Compound  Space group  System  Theory  Isotropic ¹⁷O hyperfine coupling a [MHz]  Axial ¹⁷O hyperfine coupling b (A∥ = a + 2b) [MHz]  Quadrupole coupling eQVzz/h of ¹⁷O [MHz]  Net spin on the atom (in its Voronoi cell) [electrons]
monoclinic HfO2  P21/c  Lu on Hf's site next to Ta on Hf's site, charge -1, spin 1/2, about C1 symmetry, nucleus: O with 1 Hf at 2.00 Å, 1 Ta at 2.02 Å and 1 Lu at 2.25 Å, 2.02 Å from the atom with the most spin  PBEsol on HSE06 geometries  4.88  -2.95  -1.54  0.038